## Hf₇TiC₆N₂ [No. 8]
GGA-PBEsol results
electronic density of states near the Fermi level (within about 0.4 eV): 0.160 states/eV per atom

## Zr4CO [P2/m]
r²SCAN results
electronic density of states near the Fermi level (within about 0.4 eV): 0.717 states/eV per atom

## CdPd₈Te₆ [No. 8], dopants on nearby sites
HSE results
electronic density of states near the Fermi level (within about 0.4 eV): 0.384 states/eV per atom

## LaPd₆Si₄ [No. 187]
HSE results
electronic density of states near the Fermi level (within about 0.4 eV): 0.358 states/eV per atom